First-principles data

Co3Al3Si [R-3m, #166] / DFT (r2SCAN) / root-mean-square displacement of Co along one axis at 0 K 0.038 Å / root-mean-square displacement of Al along one axis at 0 K 0.049 Å / root-mean-square displacement of Si along one axis at 0 K 0.050 Å
Bi2MgZrO6 [R3] / DFT (r2SCAN) / root-mean-square displacement of Bi along one axis at 0 K 0.033 Å / root-mean-square displacement of Mg along one axis at 0 K 0.051 Å / root-mean-square displacement of Zr along one axis at 0 K 0.034 Å / root-mean-square displacement of O along one axis at 0 K 0.059 Å
MgZnO2 [I-42d] / DFT (r2SCAN) / root-mean-square displacement of Mg along one axis at 0 K 0.050 Å / root-mean-square displacement of Zn along one axis at 0 K 0.042 Å / root-mean-square displacement of O along one axis at 0 K 0.054 Å
MgAl2TeO6 [C2/c] / DFT (r2SCAN) / root-mean-square displacement of Mg along one axis at 0 K 0.052 Å / root-mean-square displacement of Al along one axis at 0 K 0.043 Å / root-mean-square displacement of Te along one axis at 0 K 0.031 Å / root-mean-square displacement of O along one axis at 0 K 0.055 Å
TlSbTeSe [R3m, #160] / r²SCAN+rVV10 / root-mean-square displacement of Tl along one axis at 0 K 0.045 Å / root-mean-square displacement of Sb along one axis at 0 K 0.047 Å / root-mean-square displacement of Te along one axis at 0 K 0.041 Å / root-mean-square displacement of Se along one axis at 0 K 0.049 Å
InVF3 [Pm-3m, #221] / r²SCAN+U / root-mean-square displacement of In along one axis at 0 K 0.060 Å / root-mean-square displacement of V along one axis at 0 K 0.041 Å / root-mean-square displacement of F along one axis at 0 K 0.078 Å
La2CrSbO7 [Imma, #74] / r²SCAN+U / root-mean-square displacement of La along one axis at 0 K 0.034 Å / root-mean-square displacement of Cr along one axis at 0 K 0.037 Å / root-mean-square displacement of Sb along one axis at 0 K 0.028 Å / root-mean-square displacement of O along one axis at 0 K 0.055 Å
Zn2Fe3CrO8 [R-3m] / r²SCAN+U / root-mean-square displacement of Zn along one axis at 0 K 0.040 Å / root-mean-square displacement of Fe along one axis at 0 K 0.039 Å / root-mean-square displacement of Cr along one axis at 0 K 0.036 Å / root-mean-square displacement of O along one axis at 0 K 0.052 Å
Gd6WO12 [R-3] / DFT (r2SCAN) / root-mean-square displacement of Gd along one axis at 0 K 0.031 Å / root-mean-square displacement of W along one axis at 0 K 0.027 Å / root-mean-square displacement of O along one axis at 0 K 0.056 Å
MgGe(PO4)2 [C2/m, #12] / DFT (r2SCAN) / root-mean-square displacement of Mg along one axis at 0 K 0.056 Å / root-mean-square displacement of Ge along one axis at 0 K 0.033 Å / root-mean-square displacement of P along one axis at 0 K 0.037 Å / root-mean-square displacement of O along one axis at 0 K 0.053 Å
MnHfO3 [R-3] / r²SCAN+U / root-mean-square displacement of Mn along one axis at 0 K 0.044 Å / root-mean-square displacement of Hf along one axis at 0 K 0.028 Å / root-mean-square displacement of O along one axis at 0 K 0.055 Å
BaZnBe2(BO3)2F2 [P-3, #147] / DFT (r2SCAN) / root-mean-square displacement of Ba along one axis at 0 K 0.037 Å / root-mean-square displacement of Zn along one axis at 0 K 0.041 Å / root-mean-square displacement of Be along one axis at 0 K 0.058 Å / root-mean-square displacement of B along one axis at 0 K 0.051 Å / root-mean-square displacement of O along one axis at 0 K 0.055 Å / root-mean-square displacement of F along one axis at 0 K 0.059 Å
inverse Heusler Fe2CoGe / DFT (r2SCAN) / root-mean-square displacement of Fe along one axis at 0 K 0.039 Å / root-mean-square displacement of Co along one axis at 0 K 0.040 Å / root-mean-square displacement of Ge along one axis at 0 K 0.038 Å
CrPTeS3 [C2/m] / r²SCAN+rVV10 / root-mean-square displacement of Cr along one axis at 0 K 0.045 Å / root-mean-square displacement of P along one axis at 0 K 0.049 Å / root-mean-square displacement of Te along one axis at 0 K 0.039 Å / root-mean-square displacement of S along one axis at 0 K 0.057 Å
Sc2TiO5 [Cmc2_1, #36] / DFT (r2SCAN) / root-mean-square displacement of Sc along one axis at 0 K 0.040 Å / root-mean-square displacement of Ti along one axis at 0 K 0.039 Å / root-mean-square displacement of O along one axis at 0 K 0.056 Å
Ni5(SeO3)4Br2 [P-1, #2] / r²SCAN+U / root-mean-square displacement of Ni along one axis at 0 K 0.043 Å / root-mean-square displacement of Se along one axis at 0 K 0.037 Å / root-mean-square displacement of Br along one axis at 0 K 0.051 Å / root-mean-square displacement of O along one axis at 0 K 0.058 Å